Calculated properties

Within DFT-PBEsol, Pd2CaP2 (#139) is found to have a density of states within about 0.2 eV of the Fermi energy of 0.362 states/eV per atom, an arithmetic mean of the Voigt and Reuss shear moduli of 52.59 GPa, an E_Hill of 138.8 GPa, an elastic constant C11 of 198.0 GPa, an elastic constant C12 of 64.74 GPa and an elastic constant C13 of 105.1 GPa.